First-principles data

With r²SCAN, we obtain for tetragonal Hf-Zr-Ga compound HfZr2Ga9 (P4/mmm, #123) a mean Bader charge (Hf) of 1.33 e, a mean Bader charge (Zr) of 1.31 e and a mean Bader charge (Ga) of -0.44 e.

With r2SCAN+rVV10, we obtain for monoclinic PaNa2Po3 (C2/m, #12) a mean Bader charge (Na) of 0.85 e, a mean Bader charge (Pa) of 1.82 e and a mean Bader charge (Po) of -1.17 e.

Calculations on tetragonal Ni12GaSi3 (nickel gallium silicide) (P4/mmm, #123) with r²SCAN yield a mean Bader charge (Ni) of -0.15 e, a mean Bader charge (Ga) of 0.46 e and a mean Bader charge (Si) of 0.46 e.

Calculations on hexagonal Mo2Cs3O6F3 (P6_3/mmc, #194) with r²SCAN yield a mean Bader charge (Cs) of 0.92 e, a mean Bader charge (Mo) of 2.76 e, a mean Bader charge (O) of -0.99 e and a mean Bader charge (F) of -0.78 e.

With r²SCAN, we obtain for rhombohedral NaCd4P3 (sodium cadmium phosphide) (R-3m, #166) a mean Bader charge (Na) of 0.86 e, a mean Bader charge (Cd) of 0.59 e and a mean Bader charge (P) of -1.07 e.

With r2SCAN+rVV10, we obtain for orthorhombic HgAg2TeBr2 (Cmc2_1, #36) a mean Bader charge (Ag) of 0.41 e, a mean Bader charge (Hg) of 0.28 e, a mean Bader charge (Te) of -0.04 e and a mean Bader charge (Br) of -0.53 e.

Calculations on monoclinic (H3O)CF3SO3 (P2_1/c, #14) with r2SCAN+rVV10 yield a mean Bader charge (C) of 1.87 e, a mean Bader charge (H) of 0.69 e, a mean Bader charge (S) of 3.47 e, a mean Bader charge (O) of -1.35 e and a mean Bader charge (F) of -0.67 e.

With r2SCAN+rVV10, we obtain for monoclinic C12H10O2S2 (P2_1/c, #14) a mean Bader charge (C) of 0.07 e, a mean Bader charge (H) of 0.06 e, a mean Bader charge (O) of -1.17 e and a mean Bader charge (S) of 0.41 e.

Calculations on hexagonal La-Cu-Ga compound LaCu3Ga2 (P6_3/mmc, #194) with r²SCAN yield a mean Bader charge (La) of 1.45 e, a mean Bader charge (Cu) of -0.29 e and a mean Bader charge (Ga) of -0.29 e.

Calculations on triclinic As2P (P1, #1) with r²SCAN yield a mean Bader charge (As) of 0.10 e and a mean Bader charge (P) of -0.21 e.

With r²SCAN, we obtain for orthorhombic La-In compound LaIn (Cmcm, #63) a mean Bader charge (La) of 1.10 e and a mean Bader charge (In) of -1.10 e.

With r²SCAN, we obtain for orthorhombic Y-Zn-Al compound YZnAl (Ima2, #46) a mean Bader charge (Y) of 1.53 e, a mean Bader charge (Zn) of -0.94 e and a mean Bader charge (Al) of -0.60 e.

With r²SCAN, we obtain for monoclinic CsAmW2O8 (cesium americium tungsten oxide) (C2/c, #15) a mean Bader charge (Cs) of 0.88 e, a mean Bader charge (Am) of 2.24 e, a mean Bader charge (W) of 3.06 e and a mean Bader charge (O) of -1.16 e.

With r2SCAN+U, we obtain for triclinic Cr2Ti3VP6O24 (P1, #1) a mean Bader charge (Cr) of 1.59 e, a mean Bader charge (Ti) of 2.38 e, a mean Bader charge (V) of 2.08 e, a mean Bader charge (P) of 3.91 e and a mean Bader charge (O) of -1.49 e.

Calculations on cubic Cs3MoF6 (cesium molybdenum fluoride) (Fm-3m, #225) with r2SCAN+U yield a mean Bader charge (Cs) of 0.93 e, a mean Bader charge (Mo) of 2.14 e and a mean Bader charge (F) of -0.82 e.

With r2SCAN+U, we obtain for rhombohedral MgNiCo3O8 (magnesium nickel cobalt oxide) (R-3m, #166) a mean Bader charge (Mg) of 1.77 e, a mean Bader charge (Ni) of 1.39 e, a mean Bader charge (Co) of 1.65 e and a mean Bader charge (O) of -1.01 e.